{"compound": "AgAu4Sb", "space_group": "Cmmm", "method": "r2SCAN", "states at the Fermi level [per eV per atom]": 0.32}
{"compound": "SrAg2SiSe2S2", "space_group": "C2", "method": "HSE06", "calculated least direct gap [eV]": 1.82, "calculated band gap with spin-orbit coupling [eV]": 1.37}
{"compound": "V2Ru5Ir", "space_group": "Cm", "system": "99Ru Mössbauer spectrum", "method": "r2SCAN", "mean isomer shift against Ru metal [mm/s]": 0.05}
{"compound": "Sr2YSe3", "space_group": "P-3m1", "method": "r²SCAN+rVV10", "reflectance (450 nm) [%]": 12, "reflectance (550 nm) [%]": 6, "reflectance (633 nm) [%]": 6, "reflectance (650 nm) [%]": 9}
{"compound": "CsTlSb", "space_group": "P-1", "method": "r²SCAN+rVV10", "volume [Å³ per atom]": 41}
{"compound": "CaNi2Zn5", "space_group": "Immm", "method": "r2SCAN", "volume [Å³ per atom]": 16}
{"compound": "calcium hafnium oxide", "space_group": "R-3", "method": "r2SCAN", "electron density of states mass [m_e]": 0.62, "effective density of conduction states at 300 K [per cm³]": 1.2e+19, "distance to the next conduction band [eV]": 0.79, "hole mass [m_e]": 3.4, "hole density of states mass [m_e]": 13, "effective density of valence states at 300 K [per cm³]": 1.1e+21}
{"compound": "Tl3USb3S8", "space_group": "R-3m", "method": "r²SCAN+rVV10 shifted to the HSE06 gap", "calculated onset above band gap [eV]": 0.48, "onset of direct absorption at 10 per μm [eV]": 2.01, "direct absorption at 589 nm [per μm]": 12, "efficiency of an ideal solar cell 0.5 μm thick by direct absorption [%]": 18.5}
{"compound": "La3Rh4P4", "space_group": "Immm", "method": "r2SCAN", "interband ε2 (0.5 eV)": 32, "interband ε2 (0.75 eV)": 26, "interband ε2 (1 eV)": 20, "interband ε2 (1.25 eV)": 16, "interband ε2 (1.5 eV)": 17, "interband ε2 (2 eV)": 20}
{"compound": "NiAuZn6", "space_group": "P4/mmm", "method": "r2SCAN", "mean Bader basin volume (Ni) [Å³]": 13.2, "mean Bader basin volume (Au) [Å³]": 20.5, "mean Bader basin volume (Zn) [Å³]": 12.7}
{"compound": "VNiIrGa", "space_group": "I-4m2", "method": "r2SCAN", "resistivity times mean free path along worst axis [×10⁻¹⁶ Ω m²]": 35.7, "spin polarisation of current [%]": 72}
{"compound": "strontium hafnium oxide", "space_group": "Pnma", "method": "r2SCAN", "shear modulus [GPa]": 96.6, "Young's modulus [GPa]": 243, "Poisson ratio": 0.26, "density [g/cm³]": 7.64, "hydrostatic bulk modulus [GPa]": 167, "universal anisotropy index": 0.03, "measured": "shear modulus = 87.9 GPa (orthorhombic perovskite, ceramic, 298 K, 91% dense, ultrasonic pulse-echo), Young's modulus = 194 GPa (perovskite), density = 7.6 g/cm³ (orthorhombic perovskite)"}
{"compound": "Zr3RhPd2Al3", "space_group": "P-62m", "method": "r2SCAN", "permittivity at 633 nm (ε1)": -2.0, "permittivity at 633 nm (ε2)": 25}
{"compound": "KNaPuCl6", "space_group": "P-31c", "method": "r²SCAN+U", "magnetic moment [μB per atom]": 0.4}
{"compound": "CeH2Cl", "space_group": "P-3m1", "method": "r²SCAN+rVV10", "calculated least direct gap [eV]": 0.74}
{"compound": "Cs2KPaS4", "space_group": "P2/m", "method": "r²SCAN+rVV10", "electron mass (along b) [m_e]": 2.8, "electron mass (along [101]) [m_e]": 12}
{"compound": "Zr2Co3Sn", "space_group": "P63/mmc", "method": "r2SCAN", "field gradient Vzz (Zr) [×10²¹ V/m²]": -0.18, "field gradient's asymmetry (Zr)": 0.00, "quadrupole coupling size (Zr) [MHz]": 0.749, "highest NQR line (Zr) [MHz]": 0.225, "field gradient Vzz (Co) [×10²¹ V/m²]": -3.03, "field gradient's asymmetry (Co)": 0.06}
{"compound": "LiMnO4·3H2O", "space_group": "P63mc", "method": "r²SCAN+rVV10", "mean Bader charge (Li) [e]": 0.91, "mean Bader charge (Mn) [e]": 2.08, "mean Bader charge (O) [e]": -0.96, "mean Bader charge (H) [e]": 0.62}
{"compound": "CaHfRh2", "space_group": "P4/mmm", "method": "r2SCAN", "states at the Fermi level per eV per atom of its element (Ca 3d)": 0.18, "states at the Fermi level per eV per atom of its element (Hf 5d)": 0.28, "states at the Fermi level per eV per atom of its element (Rh 4d)": 0.29}
{"compound": "PdAg2Al6", "space_group": "Immm", "method": "r2SCAN", "permittivity at 633 nm (ε1)": -5.9, "permittivity at 633 nm (ε2)": 4.3}
{"compound": "La2NiPtSi4", "space_group": "Amm2", "method": "r2SCAN", "colour CIELAB (L*)": 77, "colour CIELAB (a*)": -1, "colour CIELAB (b*)": 5, "colour CIELAB (C*)": 5}
{"compound": "Pd3Ag", "space_group": "Cmmm", "method": "r2SCAN", "reflectance (450 nm) [%]": 59, "reflectance (550 nm) [%]": 64, "reflectance (633 nm) [%]": 67, "reflectance (650 nm) [%]": 67}
{"compound": "magnesium tin nitride", "space_group": "I-42d", "system": "119Sn Mössbauer spectrum", "method": "r2SCAN", "isomer shift against CaSnO3 or SnO2 (Sn) [mm/s]": 0.93, "quadrupole splitting (Sn) [mm/s]": 0.12, "field gradient Vzz (Sn) [×10²¹ V/m²]": -1.44, "field gradient's asymmetry (Sn)": 0.00}
{"compound": "TaNbMo2", "space_group": "P4/mmm", "method": "r2SCAN", "unscreened plasma energy of free electrons [eV]": 8.11, "lowest plasmon [eV]": 10.98, "plasmonic quality −ε1/ε2 at 633 nm": 0.17, "sunlight absorbed by an opaque piece [%]": 33, "daylight through a 10 nm film [%]": 23, "width of hyperbolic range [eV]": 0.00}